First-principles data

When Hf2Si2Ge3C [Fmm2, No. 42] is calculated with PBE, the mass density is 7.048 g cm⁻³, the nearest-neighbor distance averaged over all atoms is 2.230 angstrom, the unit-cell parameter a is 5.376 angstrom, the b-axis lattice constant is 8.433 angstrom, the c is 13.37 angstrom and the average distance from the Hf site to its first coordination shell is 2.216 angstrom. When Sn4C3Ge [P-43m, No. 215] is calculated with PBE, the mass density is 6.269 g cm⁻³, the nearest-neighbor distance averaged over all atoms is 2.300 angstrom, the unit-cell parameter a is 5.367 angstrom and the mean distance between the tin site and the 4 closest atoms is 2.328 angstrom. We ran LDA on Ni2ZrHfSi4 [Pm, No. 6] and found that its mass density is 7.620 g cm⁻³, its nearest-neighbor distance averaged over all atoms is 2.420 angstrom, its unit-cell parameter a is 5.113 angstrom, its b-axis lattice constant is 3.809 angstrom, its c is 5.588 angstrom and its conventional-cell β is 90.06 degrees. We ran PBE on PdFeMn [Cm, No. 8] and found that its mass density is 9.135 g cm⁻³, its nearest-neighbor distance averaged over all atoms is 2.532 angstrom, its unit-cell parameter a is 4.655 angstrom, its b-axis lattice constant is 2.675 angstrom, its c is 6.343 angstrom and its conventional-cell β is 91.25 degrees.